Formula & System & Method & Remark & Dissociation energy at 0 K [eV] \\
\hline
the gas-phase dissociation In(OiPr)3⁻ → In(OiPr)2⁻ + OiPr & - & ωB97M-V//ωB97X-D3(BJ) & not checked against measurements & 1.91 \\
gas-phase dissociation GeEtCl3⁺ → GeEtCl2⁺ + Cl & - & ωB97M-V//ωB97X-D3(BJ) & not checked against measurements & 1.40 \\
Fe⁺ production from gas-phase FeBr⁺ by loss of atomic bromine & - & ωB97M-V//ωB97X-D3(BJ) & not checked against measurements; includes a large, rough spin-orbit shift; a ground state's spin is unsure & 3.02 \\
gas-phase dissociation AlCl2(NEtMe)⁻ → AlCl(NEtMe)⁻ + Cl & - & ωB97M-V//ωB97X-D3(BJ) & not checked against measurements & 3.94 \\
the gas-phase dissociation AgCl(CNMe)⁺ → AgCl⁺ + CNMe & CNMe: methyl isocyanide & ωB97M-V//ωB97X-D3(BJ) & not checked against measurements & 2.30 \\
[Se(SH)]⁻ → SH + Se⁻ (gas phase) & - & ωB97M-V//ωB97X-D3(BJ) & not checked against measurements & 2.62 \\
gas-phase dissociation SiBr(OMe)⁻ → Si(OMe) + Br⁻ & - & ωB97M-V//ωB97X-D3(BJ) & not checked against measurements & 1.23 \\
gas-phase dissociation Rh(C5Me5)(CO)⁻ → Rh(C5Me5)⁻ + CO & - & ωB97M-V//ωB97X-D3(BJ) & not checked against measurements & 2.58 \\
gas-phase dissociation HfCl3(OSiMe3)⁻ → HfCl3⁻ + OSiMe3 & - & ωB97M-V//ωB97X-D3(BJ) & not checked against measurements & 5.57 \\
dissociation of AlCl₂(OCH₂CF₃)⁻ into AlCl(OCH₂CF₃)⁻ and Cl in the gas phase & - & ωB97M-V//ωB97X-D3(BJ) & not checked against measurements & 3.80 \\
the gas-phase dissociation CS2⁻ → CS + S⁻ & - & ωB97M-V//ωB97X-D3(BJ) & not checked against measurements & 2.89 \\
loss of SiH$_{3}$ from gas-phase SbH$_{2}$(SiH$_{3}$)⁺ to form SbH$_{2}$⁺ & - & ωB97M-V//ωB97X-D3(BJ) & not checked against measurements & 2.56 \\
the gas-phase dissociation CuCl(SMe2)⁻ (rearranged) → Cu(SMe2) + Cl⁻ & - & ωB97M-V//ωB97X-D3(BJ) & not checked against measurements; the double hybrid and the other functionals disagree & 2.49 \\
C$_{2}$H$_{5}$Br⁺ → C$_{2}$H$_{5}$⁺ + Br (gas phase) & parent molecule: bromoethane & ωB97M-V//ωB97X-D3(BJ) & not checked against measurements & 0.79 \\
gas-phase dissociation BMe2(OSiH3)⁺ → BMe2⁺ + SiH3O & - & ωB97M-V//ωB97X-D3(BJ) & not checked against measurements & 2.86 \\
gas-phase dissociation SiMe2Br⁺ → SiMeBr⁺ + CH3 & - & ωB97M-V//ωB97X-D3(BJ) & not checked against measurements & 4.21 \\
O⁻ formation from gas-phase AlOF⁻ by neutral loss of AlF & - & ωB97M-V//ωB97X-D3(BJ) & not checked against measurements & 4.03 \\
the gas-phase dissociation Zn(OH)2⁻ → Zn(OH) + OH⁻ & - & ωB97M-V//ωB97X-D3(BJ) & not checked against measurements & 2.69 \\
the gas-phase dissociation OsOCl2⁺ → OsCl2 + O⁺ & - & ωB97M-V//ωB97X-D3(BJ) & not checked against measurements & 9.91 \\
the gas-phase dissociation Ta(NtBu)(NEtMe)⁻ → Ta(NtBu) + NEtMe⁻ & - & ωB97M-V//ωB97X-D3(BJ) & not checked against measurements & 3.79 \\
F⁻ formation from gas-phase PF$_{2}$⁻ by neutral loss of PF & - & ωB97M-V//ωB97X-D3(BJ) & not checked against measurements & 2.63 \\
the gas-phase dissociation ZrCl2(OtBu)⁺ → ZrCl2 + OtBu⁺ (rearranged) & - & ωB97M-V//ωB97X-D3(BJ) & not checked against measurements & 4.27 \\
gas-phase dissociation Y(EtCp)3⁻ → Y(EtCp)2 + EtCp⁻ & - & ωB97M-V//ωB97X-D3(BJ) & not checked against measurements; more diffuse functions might bind the anion more & 2.69 \\
reaction LaFCl$_{2}$⁺(g) → LaCl$_{2}$(g) + F⁺(g) & - & ωB97M-V//ωB97X-D3(BJ) & not checked against measurements & 14.33 \\
BrCN⁺ → CBr⁺ + N (gas phase) & parent molecule: cyanogen bromide & ωB97M-V//ωB97X-D3(BJ) & not checked against measurements & 5.14 \\
dissociation of rearranged NbF$_{5}$(OH$_{2}$)⁺ into NbF$_{4}$(OH$_{2}$) and F⁺ in the gas phase & - & ωB97M-V//ωB97X-D3(BJ) & not checked against measurements & 11.03 \\
the gas-phase dissociation Al(SH)3⁺ → Al(SH)2 + SH⁺ & - & ωB97M-V//ωB97X-D3(BJ) & not checked against measurements & 4.92 \\
gas-phase dissociation Zr(OiPr)⁺ → Zr + OiPr⁺ (rearranged) & - & ωB97M-V//ωB97X-D3(BJ) & not checked against measurements; an atom's spin-orbit lowering may be too small & 4.50 \\
the gas-phase dissociation GaCl3(OMe2)⁻ (in loosely held pieces) → GaCl2(OMe2)⁻ (as loosely held pieces) + Cl & - & ωB97M-V//ωB97X-D3(BJ) & not checked against measurements & 2.90 \\
Zn(SiCl$_{3}$)Cl⁺ → SiCl$_{3}$⁺ + ZnCl (gas phase) & - & ωB97M-V//ωB97X-D3(BJ) & not checked against measurements & 0.92 \\
H⁻ formation from gas-phase TaH$_{2}$Cl$_{2}$⁻ by neutral loss of TaHCl$_{2}$ & - & ωB97M-V//ωB97X-D3(BJ) & not checked against measurements & 3.68 \\
unimolecular decomposition IrF(CO)$_{2}$⁻ → CO + IrF(CO)⁻ in vacuum & - & ωB97M-V//ωB97X-D3(BJ) & not checked against measurements & 1.08 \\